Simulation summary

formula, system, theory, remark, ionic polarisation using formal charges [μC/cm2]
"SrTiO3 in the perovskite structure with 3 Y and 3 Al substituting for Sr and Ti, respectively, per 8 f.u.", "one SQS supercell relaxed to zero stress, P1 symmetry, pseudocubic a ≤ b ≤ c", r²SCAN+rVV10, "not checked against measurements; the cell is polar, so this may be a frozen ferroelectric's response; omits the quantum motion that keeps real SrTiO3 non-polar; includes local shifts around the defects", 9.2
"SrTiO3 in the perovskite structure with 1 La and 1 Al substituting for Sr and Ti, respectively, per 4 f.u.", "lowest arrangement found, (111) film at -2% biaxial strain, space group P1, pseudocubic axes a ≤ b ≤ c", r²SCAN+rVV10, "not checked against measurements; for one orientation of the dopants; the cell is polar, so this may be a frozen ferroelectric's response; omits the quantum motion that keeps real SrTiO3 non-polar; includes local shifts around the defects", 1.0
rutile-type TiO2 with 2 substitutional Al on the Ti sublattice and 1 vacancy on the O sublattice per 8-formula-unit cell, "lowest-energy config. found, fully strained (100) epi film on RuO2, SG P1, ideal rutile a, b, c axes", PBEsol, "not checked against measurements; functionals give different space groups; the cell is polar, so this may be a frozen ferroelectric's response; undoped rutile TiO2 comes out much too soft; includes local shifts around the defects", 19.0
"SrTiO3 in the perovskite structure with 1 Ta and 1 N substituting for Ti and O, respectively, per 8 f.u.", "most stable configuration found, fully relaxed, P1 symmetry, pseudocubic a ≤ b ≤ c", PBEsol, "not checked against measurements; the cell is polar, so this may be a frozen ferroelectric's response; omits the quantum motion that keeps real SrTiO3 non-polar; includes local shifts around the defects", 13.3
rutile TiO2 with 1 Sr for Ti and 1 O vacancy in 16 formula units, "lowest arrangement found, stress-free, space group Cm, the ideal rutile cell's axes a ≤ b", LDA, "not checked against measurements; the rutile cell is partly reconstructed; the rutile cell can't hold a distortion that may lower it; the cell is polar, so this may be a frozen ferroelectric's response; undoped rutile TiO2 comes out much too soft; includes local shifts around the defects", 13.7
rutile TiO2 with 6 Sn for Ti in 8 formula units, "one quasi-random cell, stress-free, space group Cm, the ideal rutile cell's axes a ≤ b", r²SCAN+rVV10, "not checked against measurements; functionals disagree on whether it's polar; the cell is polar, so this may be a frozen ferroelectric's response; undoped rutile TiO2 comes out much too soft; includes local shifts around the defects", 2.6
perovskite-phase CaTiO3 with 1 gallium substituted for titanium and 1 hydrogen interstitial for every 8 formula units, "most stable configuration found, fully relaxed, P1 symmetry, pseudocubic a ≤ b ≤ c", r²SCAN+rVV10, "not checked against measurements; the cell is polar, so this may be a frozen ferroelectric's response; includes local shifts around the defects", 5.1
N/F-substituted SrTiO3 in the perovskite structure (1 O-site N and 1 O-site F per 8 f.u.), "most stable configuration found, fully relaxed, P1 symmetry, pseudocubic a ≤ b ≤ c", LDA, "not checked against measurements; functionals disagree on how polar it is; the cell is polar, so this may be a frozen ferroelectric's response; its symmetry isn't settled; omits the quantum motion that keeps real SrTiO3 non-polar; includes local shifts around the defects", 4.9
anatase TiO2 with 1 Gd for Ti and 1 Ta for Ti in 8 formula units, "lowest arrangement found, stress-free, space group P1, the ideal anatase cell's axes a ≤ b", LDA, "not checked against measurements; the cell is polar, so this may be a frozen ferroelectric's response; includes local shifts around the defects", 5.8
anatase TiO2 with 2 Nd for Ti and 1 O vacancy in 16 formula units, "lowest arrangement found, stress-free, space group P1, the ideal anatase cell's axes a ≤ b", LDA, "not checked against measurements; the cell is polar, so this may be a frozen ferroelectric's response; includes local shifts around the defects", 7.7
perovskite SrTiO3 with 1 Ca for Ti and 1 O vacancy in 4 formula units, "lowest arrangement found, stress-free, space group Cm, pseudocubic axes a ≤ b ≤ c", PBEsol, "not checked against measurements; the perovskite cell is partly reconstructed; an anion lies between two sites, so this means little; the cell is polar, so this may be a frozen ferroelectric's response; omits the quantum motion that keeps real SrTiO3 non-polar; includes local shifts around the defects", 34.3
Hf-alloyed anatase TiO2 with 1 Hf on the Ti sublattice per 8 formula units, "(001) film at +2% biaxial strain, space group P2, the ideal anatase cell's axes a ≤ b", r²SCAN+rVV10, "not checked against measurements; the cell is polar, so this may be a frozen ferroelectric's response; includes local shifts around the defects", 1.9
Hf-doped SrTiO3 perovskite (4 Hf replacing Ti per 8 f.u.), "single quasirandom supercell relaxed to zero stress, Cc, pseudocubic axes ordered a ≤ b ≤ c", r²SCAN+rVV10, "not checked against measurements; the cell is polar, so this may be a frozen ferroelectric's response; omits the quantum motion that keeps real SrTiO3 non-polar; includes local shifts around the defects", 9.0
Zr-doped CaTiO3 perovskite (4 Zr replacing Ti per 8 f.u.), "one SQS supercell relaxed to zero stress, P1 symmetry, pseudocubic a ≤ b ≤ c", PBEsol, "not checked against measurements; the cell is polar, so this may be a frozen ferroelectric's response; includes local shifts around the defects", 8.8
perovskite SrTiO3 with 2 interstitial H and 1 Sr vacancy in 4 formula units, "lowest arrangement found, stress-free, space group Cm, pseudocubic axes a ≤ b ≤ c", PBEsol, "not checked against measurements; the cell is polar, so this may be a frozen ferroelectric's response; omits the quantum motion that keeps real SrTiO3 non-polar; includes local shifts around the defects", 22.3
rutile-type TiO2 with 2 substitutional Al on the Ti sublattice and 1 vacancy on the O sublattice per 16-formula-unit cell, "lowest arrangement found, (110) film at -2% biaxial strain, space group Fmm2, the ideal rutile cell's axes a ≤ b", LDA, "not checked against measurements; the rutile cell can't hold a distortion that may lower it; for one orientation of the dopants; the cell is polar, so this may be a frozen ferroelectric's response; undoped rutile TiO2 comes out much too soft; includes local shifts around the defects", 2.0
Ba-doped SrTiO3 perovskite (4 Ba replacing Sr per 8 f.u.), "one quasi-random cell, (001) film at -2% biaxial strain, space group P42mc, pseudocubic axes a ≤ b", r²SCAN+rVV10, "not checked against measurements; for one orientation of the dopants; the cell is polar, so this may be a frozen ferroelectric's response; omits the quantum motion that keeps real SrTiO3 non-polar; includes local shifts around the defects", 25.7
Ba-doped SrTiO3 perovskite (1 Ba replacing Sr per 4 f.u.), "stress-free, space group Pmm2, pseudocubic axes a ≤ b ≤ c", LDA, "not checked against measurements; a lower form of the perovskite cell exists; the cell is polar, so this may be a frozen ferroelectric's response; its symmetry isn't settled; omits the quantum motion that keeps real SrTiO3 non-polar; includes local shifts around the defects", 9.1
rutile TiO2 with 2 Ti replaced by Al and 2 O by Cl in a supercell of 8 formula units, "energetically most favorable arrangement found, stress-free monoclinic cell (Cm), referred to ideal rutile axes with a ≤ b", r²SCAN+rVV10, "not checked against measurements; the cell is polar, so this may be a frozen ferroelectric's response; undoped rutile TiO2 comes out much too soft; includes local shifts around the defects", 23.4
Ba-doped SrTiO3 perovskite (3 Ba replacing Sr per 4 f.u.), "lowest arrangement found, (001) film at +2% biaxial strain, space group Pmm2, pseudocubic axes a ≤ b", LDA, "not checked against measurements; for one orientation of the dopants; the cell is polar, so this may be a frozen ferroelectric's response; omits the quantum motion that keeps real SrTiO3 non-polar; includes local shifts around the defects", 25.4
rutile TiO2, "(110) film at +3% biaxial strain, space group Ima2, the ideal rutile cell's axes a ≤ b", LDA, "not checked against measurements; the cell is polar, so this may be a frozen ferroelectric's response; undoped rutile TiO2 comes out much too soft", 11.1
Zr-alloyed anatase TiO2 with 1 Zr on the Ti sublattice per 8 formula units, "(001) film at +2% biaxial strain, space group P2, the ideal anatase cell's axes a ≤ b", LDA, "not checked against measurements; the cell is polar, so this may be a frozen ferroelectric's response; includes local shifts around the defects", 2.1
vacancy-containing BaTiO3 perovskite (1 Ti-site and 2 O-site vacancies in 8 formula units), "lowest-energy configuration found, zero stress, space group Cm, pseudocubic axes with a ≤ b ≤ c", LDA, "not checked against measurements; the cell is polar, so this may be a frozen ferroelectric's response; includes local shifts around the defects", 10.4
rutile TiO2 with 1 Ti replaced by Al and 1 by Ta in a supercell of 8 formula units, "most stable configuration found, (110)-oriented film, 0% in-plane biaxial strain, Cm symmetry, axes of the ideal rutile cell, a ≤ b", r²SCAN+rVV10, "not checked against measurements; for one orientation of the dopants; the cell is polar, so this may be a frozen ferroelectric's response; undoped rutile TiO2 comes out much too soft; includes local shifts around the defects", 6.6
rutile TiO2 with 1 Be for Ti and 2 Ta for Ti in 16 formula units, "lowest arrangement found, stress-free, space group Cm, the ideal rutile cell's axes a ≤ b", r²SCAN+rVV10, "not checked against measurements; the rutile cell is partly reconstructed; the rutile cell can't hold a distortion that may lower it; the cell is polar, so this may be a frozen ferroelectric's response; undoped rutile TiO2 comes out much too soft; includes local shifts around the defects", 14.0
TiO2 (rutile), "(110) film strained 50% of the way to the lattice of RhO2, space group Cmm2, the ideal rutile cell's axes a ≤ b", PBEsol, "not checked against measurements; functionals disagree on how polar it is; the cell is polar, so this may be a frozen ferroelectric's response; undoped rutile TiO2 comes out much too soft", 19.8
perovskite SrTiO3 with 3 Zr for Ti in 8 formula units, "one quasi-random cell, stress-free, space group P1, pseudocubic axes a ≤ b ≤ c", PBEsol, "not checked against measurements; the cell is polar, so this may be a frozen ferroelectric's response; omits the quantum motion that keeps real SrTiO3 non-polar; includes local shifts around the defects", 15.9
rutile TiO2 with 4 Ta_Ti + 1 V_Ti per 16 f.u., "lowest-energy configuration found, relaxed to zero stress, space group F222, parent rutile axes with a ≤ b", r²SCAN+rVV10, not checked against measurements; the rutile cell can't hold a distortion that may lower it; functionals disagree on whether it's polar; undoped rutile TiO2 comes out much too soft; includes local shifts around the defects, 0.0
perovskite superlattice with SrTiO3 and BaTiO3 layered parallel to the (001) plane, "1 and 3 cation planes in turn, stress-free, space group Cm, pseudocubic axes a ≤ b", r²SCAN+rVV10, "not checked against measurements; the cell is polar, so this may be a frozen ferroelectric's response; omits the quantum motion that keeps real SrTiO3 non-polar", 21.3
anatase TiO2 co-doped with 1 Nd on Ti and 1 F on O sites per 8 formula units, "lowest-energy ordering found, mechanically free, monoclinic Cm, ideal anatase axes chosen so that a ≤ b", r²SCAN+rVV10, "not checked against measurements; the cell is polar, so this may be a frozen ferroelectric's response; its symmetry isn't settled; includes local shifts around the defects", 6.3
Ruddlesden-Popper-type Sr5Ti4O13, "(001) film clamped to the lattice of SrMoO3, space group Cmc21, the ideal Ruddlesden-Popper cell's axes a ≤ b", PBEsol, "not checked against measurements; the cell is polar, so this may be a frozen ferroelectric's response", 17.5
Ba-doped SrTiO3 perovskite (1 Ba replacing Sr per 4 f.u.), "(001) film clamped to the lattice of LaNiO3, space group Cmm2, pseudocubic axes a ≤ b", r²SCAN+rVV10, "not checked against measurements; for one orientation of the dopants; the cell is polar, so this may be a frozen ferroelectric's response; omits the quantum motion that keeps real SrTiO3 non-polar; includes local shifts around the defects", 27.4